[HSE06@PBE] AlGaInAs3 [Imm2], (010) slab, 4.2 Å slab: computed smallest direct gap = 2.010 eV
[r²SCAN] Ni3Sn-type InTi3, (0001) slab, 4.7 Å slab: computed band gap = 0.00 eV
[RPBE] Zr3Si3N8 [R3], neutral Zr vacancy, 28-atom cell: net spin moment of the cell = 2.001 μB, largest spin moment on one atom = 0.214 μB
[AM05] SiC [Ama2], (100) surface, 7.2 Å film (remark: doubtful: it includes the strain energy of another functional's geometry): surface energy = 0.84 J/m2; vs experiment: SiC (phase not stated): mean surface energy 2.8 J/m² (ceramic)